DFT results

| Compound | Functional | Remark | Hopping barrier along the easiest diffusion direction [eV] | Ea for exchange with a surface atom [eV] |
|---|---|---|---|---|
| a single Ru adatom on one layer of pseudomorphic Cu on Ru(0001) | RPBE | not checked against measurements; the adatom is metastable, as it's lower once it enters or rearranges the surface; it may sink or react before it hops; it's partly embedded in the top layer; the added element's arrangement is assumed | 0.371 | 0.078 |
| lone Co atom adsorbed on Cu(100) with both in-plane lattice constants expanded by 1.5% | PBEsol | not checked against measurements | 0.791 | 0.640 |
| isolated W adatom on W(110) with 0.25 ML of Mn substituted into the surface layer | PBEsol | not checked against measurements; the added element's arrangement is assumed | 1.610 | 1.910 |